| formula | case | method | remark | electron Schottky barrier height with polarization pointing away from the interface [eV] | E$_C$ − E$_F$ at the interface that the polarisation points towards [eV] | hole Schottky barrier height with polarization pointing away from the interface [eV] | φ$_{Bp}$ at the interface where P points from the film into the electrode [eV] |
|---|---|---|---|---|---|---|---|
| short-circuited MoN(0001)/ZrO$_2$(111)/MoN(0001) capacitor with a polar Pca2_1 film and Mo-terminated electrodes | 6 cation planes thick, NiAs-type MoN strained to fit the film, abrupt single-domain model, polarization counted from cubic fluorite | LDA on r2SCAN+rVV10 geometries | the same calculation in HSE06 missed its lab check; the film became distorted at an interface | 1.02 | 0.84 | 2.77 | 2.95 |
| shorted metal-ferroelectric-metal structure of Pca2_1 Hf$_{0.5}$Zr$_{0.5}$O$_2$(001) with W(110) as top and bottom electrodes | 6 cation planes thick, ordered alloy, bcc W strained to fit the film, abrupt single-domain model, polarization counted from cubic fluorite | PBEsol with a finer k-mesh on r2SCAN+rVV10 geometries | the same calculation in HSE06 missed its lab check; the film is so thin that its interfaces distort its middle | 1.35 | 1.57 | 2.73 | 2.51 |
| shorted metal-ferroelectric-metal structure of Pca2_1 Hf$_{0.5}$Zr$_{0.5}$O$_2$(001) with Rh(110) as top and bottom electrodes | 8 cation planes thick, ordered alloy, fcc Rh strained to fit the film, abrupt single-domain model, polarization counted from cubic fluorite | PBEsol on r2SCAN+rVV10 geometries | the same calculation in HSE06 missed its lab check | 2.09 | 2.19 | 1.95 | 1.85 |
| ferroelectric orthorhombic (Pca2_1) Hf$_{0.5}$Zr$_{0.5}$O$_2$(001) sandwiched between CoAl(110) electrodes under short-circuit conditions | 8 cation planes thick, ordered alloy, CsCl-type CoAl strained to fit the film, abrupt single-domain model, polarization counted from cubic fluorite | PBEsol on r2SCAN+rVV10 geometries | the same calculation in HSE06 missed its lab check; the electrode is strained by up to 6.9%; sensitive to spin | 1.20 | 1.94 | 2.86 | 2.12 |
| polar tetragonal (P4mm) BaTiO$_3$(001) slab between the (001) faces of two short-circuited platinum electrodes | 17 cation planes thick, ending in TiO2, at -2% biaxial strain, fcc Pt strained to fit the film, abrupt single-domain model | PBEsol with a finer k-mesh on r2SCAN+rVV10 geometries | the same calculation in HSE06 missed its lab check; sensitive to the k-mesh; carriers spilled into the film in r2SCAN+rVV10, so barriers and fields reflect a pinned band edge, not the interface | 0.42 | -0.15 | 1.44 | 2.01 |
| short-circuited TiN(111)/Hf$_{0.5}$Zr$_{0.5}$O$_2$(001)/TiN(111) capacitor with a polar Pca2_1 film and Ti-terminated electrodes | 8 cation planes thick, ordered alloy, rock-salt TiN strained to fit the film, abrupt single-domain model, polarization counted from cubic fluorite, with 1 O added for each outermost cation at its top interface, polarized toward the top interface | spin-polarized r2SCAN+rVV10 on geometries relaxed without spin | the same calculation in HSE06 missed its lab check; a band edge is near the Fermi level in r2SCAN+rVV10, so carriers may spill into the film | 0.81 | 0.28 | 3.81 | 4.33 |
| (0001)-oriented wurtzite Al$_{0.67}$Sc$_{0.33}$N between shorted (111)-oriented platinum electrodes | 10 cation planes thick, ordered alloy with zigzag chains of the rarer cation, fcc Pt strained to fit the film, abrupt single-domain model | PBEsol on r2SCAN+rVV10 geometries | the same calculation in HSE06 missed its lab check | 1.56 | 1.86 | 1.28 | 0.98 |
| (0001)-oriented wurtzite GaN between shorted (111)-oriented rhodium electrodes | 8 cation planes thick, fcc Rh strained to fit the film, abrupt single-domain model | r2SCAN+rVV10 | the same calculation in HSE06 missed its lab check; in GaN, electron barriers came out too high and hole barriers too low | 1.27 | 1.43 | 1.05 | 0.88 |